Q: What does HSE06 on r²SCAN geometries give for an O atom (bonded to 2 In and 2 Zn; 2.62 Å from the defect) at an O vacancy (charge 0; the missing O was bonded to 2 In and 1 Ga; nearest metals Ga at 1.4 Å, In at 1.7 Å, In at 2.3 Å, Ga at 3.3 Å and Zn at 3.8 Å) in low-density a-InGaZnO$_{4}$ (ρ = 4.75 g/cm³) (remark: such values missed their lab check; a learned potential made the glass; the sign means little, as η is near 1)?
A: The quadrupole coupling C_Q of ¹⁷O is -3.12 MHz.